* ordered MgS<sub>0.2</sub>Te<sub>0.8</sub> (space group #119), (100) surface, 4.5 Å thick layer: optB86b-vdW (remark: doubtful: the cells may differ in a second way, such as a distortion that only some of them made, so their differences needn't come from the stated change) ionization potential 5.65 eV
* MgPb<sub>2</sub>SSe<sub>2</sub> (space group #44), (100) surface, 10.2 Å thick layer: DFT-PBEsol ionization potential 4.10 eV
* Ag<sub>2</sub>TeI<sub>4</sub> (space group #87), (100) surface, 12.0 Å thick layer: DFT-PBEsol ionization potential 5.97 eV
* Cd<sub>3</sub>Se<sub>2</sub>Te (space group #44), (010) surface, 13.2 Å thick layer: EV93 ionization potential 5.08 eV
* WMoSSe<sub>3</sub> (space group #26), nanosheet, 3 layers thick: DFT (r2SCAN) (remark: doubtful) ionization potential 5.62 eV
* indium titanium oxide (In<sub>2</sub>Ti<sub>2</sub>O<sub>7</sub>) (space group #12), (110) surface, 15.6 Å thick layer: DFT-PBEsol ionization potential 7.11 eV
* K-Li-Ac-Bi compound KLi<sub>2</sub>AcBi<sub>2</sub> (space group #164), (11-20) surface, 9.8 Å thick layer: DFT-PBEsol ionization potential 3.36 eV
* beryllium cadmium sulfide (BeCd<sub>3</sub>S<sub>4</sub>) (space group #121), (100) surface, 14.0 Å thick layer: hybrid DFT (HSE06) ionization potential 6.74 eV